Within v2-sregTM, neutral interstitial selenium in Pd$_{2}$AsSe (P2$_{1}$/c, #14) (32-atom cell) is found to have an electronic density of states near the Fermi level (within about 0.4 eV) of 0.463 states/eV per atom.

Lithium-site lead (site 1 of 3) in Li$_{5}$ReO$_{6}$ (lithium rhenium oxide) (C2/m, #12) (1 in 20) was studied in r2SCAN, where its total spin moment per cell equals 1 Bohr magnetons and its highest spin moment of any atom equals 0.264 Bohr magnetons.

Within r2SCAN, a neutral Ba vacancy (site 2 of 3) in Ba3Mn2CoO9 (R3m) (30-atom cell, from the pure elements) is found to have a formation energy E$_{f}$ of 8.77 eV.

As substituting for Ru in RuO2 (Pa-3) (1 in 8) was studied in HSE06, where its substitutional energy equals 0.64 eV.

Within vdW-DF-cx, tungsten-site tin in D019 WIr$_{3}$ (P6$_{3}$/mmc, #194) (1 in 6) is found to have an electronic density of states near the Fermi level (within about 0.4 eV) of 0.492 states/eV per atom.

the Fe-Pd-Au compound Fe$_{2}$Pd$_{8}$Au (C2/m, #12) was studied in PBEsol, where its V/N equals 14.4 Å³ per atom.

Within r2SCAN+rVV10, hafnium-site iridium in Hf$_{2}$Ge (hafnium germanide) (I4/mcm, #140) (1 in 16) is found to have an electronic density of states near the Fermi level (within about 0.4 eV) of 0.464 states/eV per atom.

Within r2SCAN, tellurium-site selenium (4-fold site) in Hf$_{3}$PTe$_{3}$ (P2$_{1}$/m, #11) (1 in 12) is found to have an electronic density of states near the Fermi level (within about 0.4 eV) of 0.339 states/eV per atom.